Substitutional Cr on the Al site (Cr_Al) in Al8SbAs7 in #216 (ordered alloy, 16e site, 3 As + 1 Sb neighbours at a mean 2.49 Å, pure elements as reservoirs) was studied in r2SCAN with HSE06 band edges (remark: not checked against measurements), where its formation energy with Fermi level in mid gap equals 1.72 eV and its most stable charge with Fermi level in mid gap equals 0.00 e. Substitutional La on the In site (La_In) in AlInP2 in #115 (each chemical potential set to the energy per atom of the pure element) was studied in r2SCAN with HSE06 band edges (remark: not checked against measurements), where its formation energy with Fermi level in mid gap equals -0.59 eV and its most stable charge with Fermi level in mid gap equals 0.00 e. Within HSE06 hybrid DFT, substitutional Ru on the Mg site (Ru_Mg) in ZnMgSe2 in #115 (chemically ordered alloy, elemental reservoirs (Δμi = 0 for all species)) (remark: a hybrid suits this metal reservoir poorly; not checked against measurements) is found to have a formation energy with Fermi level in mid gap of 3.76 eV, a most stable charge with Fermi level in mid gap of 0.00 e, a formation energy with Fermi level at valence band top (charge +2) of 2.16 eV, a formation energy with Fermi level at valence band top (charge +1) of 2.75 eV, a formation energy with Fermi level at valence band top (charge 0) of 3.76 eV and a formation energy with Fermi level at valence band top (charge -1) of 6.04 eV. Within rev-vdW-DF2 with HSE06 band edges, substitutional Ge on the Pb site (Ge_Pb) in ZrPbO3 in #55 (site 4g, CN = 4 (O), d_avg = 2.50 Å, Δμi = 0 vs. the pure elements) (remark: not checked against measurements) is found to have a formation energy with Fermi level in mid gap of 0.30 eV and a most stable charge with Fermi level in mid gap of 0.00 e. Within r2SCAN with HSE06 band edges, substitutional Mo on the Si site (Mo_Si) in zircon (ZrSiO4) (optimal growth conditions for doping, Mo at -2.09 eV and Si at -5.06 eV on a chemical-potential scale where the pure elements are 0) (remark: not checked against measurements) is found to have a formation energy with Fermi level in mid gap of 2.11 eV. Vanadium (V, which isn't a vacancy) on Bi's site in BiSbTe3 in P2/m (an ordered alloy, with the pure elements as reservoirs) was studied in rev-vdW-DF2 with HSE06 band edges (remark: an unsure finite-size correction; not checked against measurements), where its formation energy with Fermi level in mid gap equals 0.30 eV and its most stable charge with Fermi level in mid gap equals -1 e. Within HSE06 hybrid DFT, substitutional Cd on the Hf site (Cd_Hf) in ZrHfO4 in #65 (each chemical potential set to the energy per atom of the pure element) (remark: a hybrid suits this metal reservoir poorly; not checked against measurements) is found to have a formation energy with Fermi level in mid gap of 7.86 eV, a most stable charge with Fermi level in mid gap of -2 e, a formation energy with Fermi level at valence band top (charge +2) of 10.40 eV, a formation energy with Fermi level at valence band top (charge +1) of 10.97 eV and a formation energy with Fermi level at valence band top (charge -2) of 13.22 eV. Within r2SCAN with HSE06 band edges, substitutional Nb on the Y site (Nb_Y) in Al3YN4 in #8 (chemically ordered alloy, elemental reservoirs (Δμi = 0 for all species)) (remark: not checked against measurements) is found to have a formation energy with Fermi level in mid gap of -0.24 eV and a most stable charge with Fermi level in mid gap of 2 e.